hafnium nickel silicide (HfNi2Si2) (P4/nmm) was studied in r2SCAN, where its DOS near EF (about ±0.4 eV) equals 0.424 states/eV per atom.
A S-for-O substitution (SO) (site 2 of 5) in yttrium tungsten oxide (Y3WO7) (C222_1) (substitution level 1/28) was studied in PBEsol, where its DOS near EF (about ±0.4 eV) equals 0.073 states/eV per atom.
Within r²SCAN+D3(BJ)-ATM+SOC, Pd3In (Pm-3m) is found to have a DOS near EF (about ±0.4 eV) of 0.707 states/eV per atom.
the Lu-Li-Ag compound LuLi3Ag2 (C2/m) was studied in r²SCAN+D3(BJ)+SOC, where its DOS near EF (about ±0.4 eV) equals 0.496 states/eV per atom.
Within PBEsol, an Au-for-Cu substitution (AuCu) in L21 CeCu2In (substitution level 1/16) is found to have a DOS near EF (about ±0.4 eV) of 2.062 states/eV per atom.
As substituting for Al (site 2 of 2) in Al4Zr2C5 (R-3m) (1 in 12) was studied in LDA, where its DOS near EF (about ±0.4 eV) equals 0.113 states/eV per atom.
Within PBEsol, a Mn-for-Co substitution (MnCo) in Ta-Ru-Co-Pt compound TaRuCoPt (Pmmm) (substitution level 1/8) is found to have a DOS near EF (about ±0.4 eV) of 0.768 states/eV per atom, a near-EF spin polarization of -1.73 %, a net spin magnetization integrated over the cell of 1.81 μB and a largest local spin magnetic moment μ_spin of 2.095 μB.
Within r2SCAN, a neutral Al-on-Ti antisite in Ti2MnPt2PdAl2 (P-4m2) (32-atom cell) is found to have a DOS near EF (about ±0.4 eV) of 0.467 states/eV per atom.
Neutral Nb on the Ta site (NbTa) in Ta-Nb-In compound TaNb6In (Pm-3) (32 atoms/cell) was studied in r²SCAN+D3(BJ)-ATM, where its DOS near EF (about ±0.4 eV) equals 0.936 states/eV per atom.
Within optPBE-vdW, a Cu-for-Pt substitution (CuPt) (site 2 of 4) in Zr-Nb-Pt compound Zr2NbPt9 (P4/mmm) (substitution level 1/18) (remark: doubtful: the average over energy may be far from the value at the Fermi level itself, and can even change the other way) is found to have a DOS near EF (about ±0.4 eV) of 0.840 states/eV per atom.
Within r²SCAN+D3(BJ)-ATM, a Li-for-Ta substitution (LiTa) in D022 tantalum trialuminide (substitution level 1/9) is found to have a DOS near EF (about ±0.4 eV) of 0.188 states/eV per atom.
Within r2SCAN, a neutral V vacancy (site 4 of 5) in V11Fe (C2/m) (24-atom cell) is found to have a DOS near EF (about ±0.4 eV) of 1.340 states/eV per atom.
Within LDA, neutral Ti on the Mo site (TiMo) (site 2 of 2) in Ti2SiMoC4 (P3m1) (48 atoms/cell) is found to have a DOS near EF (about ±0.4 eV) of 0.388 states/eV per atom.
Within r2SCAN, the V-Co compound V5Co (Cmmm) is found to have a DOS near EF (about ±0.4 eV) of 1.059 states/eV per atom.
the Y-Cu-Al compound YCuAl (P31m) was studied in TM, where its DOS near EF (about ±0.4 eV) equals 0.579 states/eV per atom.
Within HSE06, a neutral Sb-site vacancy (VSb) (site 1 of 3) in gold antimonide (Au5Sb3) (Pmm2) (32 atoms/cell) is found to have a DOS near EF (about ±0.4 eV) of 0.331 states/eV per atom.
Within r2SCAN, a Sb-for-Ge substitution (SbGe) in tantalum digermanide (P3_212) (substitution level 1/18) is found to have a DOS near EF (about ±0.4 eV) of 0.301 states/eV per atom.
A neutral As-site vacancy (VAs) (4-fold site) in yttrium nickel zinc arsenide (Y2Ni4ZnAs3) (P-4m2) (30 atoms/cell) was studied in HSE06, where its DOS near EF (about ±0.4 eV) equals 0.404 states/eV per atom.
molybdenum was studied in MGGAC, where its DOS near EF (about ±0.4 eV) equals 0.637 states/eV per atom.
Within HSE12s, hafnium copper silicide (HfCu2Si2) (I4/mmm) is found to have a DOS near EF (about ±0.4 eV) of 0.224 states/eV per atom.
Within r²SCAN+SOC, the Au-Ag-In compound Au9AgIn2 (P4/mmm) is found to have a DOS near EF (about ±0.4 eV) of 0.309 states/eV per atom.
Within HSE06, a Pb-for-Bi substitution (PbBi) in La-Ni-Bi compound LaNiBi (P6_3/mmc) (substitution level 1/12) (remark: doubtful: the average over energy may be far from the value at the Fermi level itself, and can even change the other way) is found to have a DOS near EF (about ±0.4 eV) of 0.239 states/eV per atom.
A Cl-for-B substitution (ClB) in CuAl2-type dichromium boride (Cl doping level: 25%) was studied in LDA, where its DOS near EF (about ±0.4 eV) equals 0.919 states/eV per atom.
A Lu-for-Sc substitution (LuSc) in Sc-Cu compound ScCu5 (F-43m) (substitution level 1/4) was studied in r2SCAN, where its DOS near EF (about ±0.4 eV) equals 0.492 states/eV per atom.